Task: estimate the AFQMC on cohesion (against r2SCAN) result for cubic Rb2KGaF6.
Answer: cohesive energy correction ΔE_coh from AFQMC 0.01 eV atom⁻¹